First-principles data

compound; space group; system; theory; remark; result; experiment
TiW2; Fmmm; (100) surface, 4.7 Å film; DFT-PBEsol; doubtful; density of electronic states g(E) within roughly 0.2 eV on either side of the Fermi level 1.076 states/eV per atom; -
tungsten molybdenum telluride (WMo3Te8); Pmm2, orthorhombic; -; rev-vdW-DF2; -; "cell length a 3.535 Å; length of lattice vector b 14.08 Å; c 6.123 Å"; -
RuCoAl2 intermetallic; P4/mmm, tetragonal; (110) face, 8.2 Å thick layer; DFT-PBEsol; -; density of electronic states g(E) within roughly 0.2 eV on either side of the Fermi level 0.948 states/eV per atom; -
indium gallium aluminum antimonide (InGaAlSb3); Imm2, orthorhombic; (100) face, 11.1 Å thick layer; DFT-PBEsol; -; ionization potential (IP) 4.59 eV; -
rock-salt InN; Fm-3m; (110) surface, 6.6 Å film; DFT-PBEsol; -; E_surf 1.62 J m⁻²; -
β-GaN; -; point defect Ge_{Ga}, substituted fraction x = 1/16; DFT-PBEsol; -; "calculated widest band gap in the vicinity of the Fermi level 1.609 eV; calculated gap between the highest occupied and lowest unoccupied levels 0.000 eV"; undoped GaN (zincblende, F-43m): band gap = 3.23 eV (298 K)
nevskite (BiSe); P-3m1, trigonal; point defect S_{Se} (site 2 of 3), dopant: S, 16.7%; r2SCAN+rVV10; -; calculated gap between the highest occupied and lowest unoccupied levels 0.000 eV; -
1T-TiSe2; -; point defect Ta_{Ti}, -3.6% biaxial strain in the (0001) plane, 1/9 doping; PBE+D3(BJ); -; substitutional energy 0.91 eV; -
ScVAlAs; Pmn21; -; MACE-MPA-0 (machine-learned potential); -; formation energy per atom -0.45 eV per atom; -
lanthanum yttrium selenide (La3YSe4); Pm-3m, cubic; -; DFT (LDA); -; volume 25.8 Å3/atom; -
Cd2SSe; R-3m; neutral Cd interstitial, 28-atom cell; PBE+rVV10L; -; density of electronic states g(E) within roughly 0.4 eV on either side of the Fermi level 0.110 states/eV per atom; -
Al5Ga3N8; Cm; -; revPBE; doubtful: it includes the strain energy of another functional's geometry; formation energy per atom -0.85 eV per atom; -
GeSiO4; C2221; (110) surface, 15.2 Å film; DFT-PBE; -; "average nearest-neighbor distance 1.653 Å; z_max − z_min of the slab's atomic positions 14.10 Å; shortest interatomic distance d_min 1.610 Å"; -
ZnGeCSe; I2_12_12_1, orthorhombic; -; DFT-PBEsol; -; "cell length a 4.918 Å; length of lattice vector b 5.102 Å; c 10.61 Å"; -
thortveitite (Sc2Si2O7); C2/m; neutral O vacancy (site 3 of 3), 33-atom cell, from the pure elements; DFT-PBEsol; -; defect formation enthalpy ΔH_f 5.96 eV; -
Co; Fm-3m; (001) surface, 3.5 Å film; DFT-PBE; -; calculated VBM–CBM gap 0.00 eV; bulk Co (A1, Fm-3m): band gap = 0 eV (metallic, no gap)